| Formula | Case | Method | Remark | Result |
|---|---|---|---|---|
| unsupported 6-cation-layer Hf₀.₅Zr₀.₅O₂ (100) slab cleaved from the monoclinic P21/c phase | 1 HCl adsorbed on each side of the slab per 27 Å² cell, alternating Hf and Zr cation planes | PBEsol on r2SCAN+rVV10 geometries | not checked against measurements; sensitive to the arrangement of H | magnitude of the vacuum-level step across the film 0.03 eV |
| slab model of the tetragonal HfO₂ (101) surface (P42/nmc, free-standing, 5 cation layers) | indexed in a 3.6 × 3.6 × 5.2 Å basis, double-sided replacement of oxygen with NH, 2 per side per 45 Å² cell | r2SCAN+rVV10 | not checked against measurements; it may have no barrier to the lower form; sensitive to the arrangement of H; only metastable | magnitude of the vacuum-level step across the film 0.00 eV; ionisation potential shift relative to the clean slab (measured from the bulk valence band maximum, averaged over the two faces) -0.98 eV |
| unsupported 5-cation-layer ZrO₂ (111) slab cleaved from the monoclinic P21/c phase | adsorbate density 3 H₂O/49 Å² on each face | r2SCAN+rVV10 | not checked against measurements; sensitive to the arrangement of H | magnitude of the vacuum-level step across the film 0.00 eV; ionisation potential shift relative to the clean slab (measured from the bulk valence band maximum, averaged over the two faces) -0.46 eV |
| freestanding (001)-oriented film of θ-phase Al₂O₃ (C2/m, 6 cation layers thick) | Miller indices referred to a 11.8 × 2.9 × 5.6 Å cell, 2×1 surface cell, 3 HF adsorbed per 34 Å² cell on each surface | r2SCAN+rVV10 | not checked against measurements; some molecules are loosely bound and turn easily; sensitive to the arrangement of H | magnitude of the vacuum-level step across the film 0.01 eV; ionisation potential shift relative to the clean slab (measured from the bulk valence band maximum, averaged over the two faces) 0.36 eV |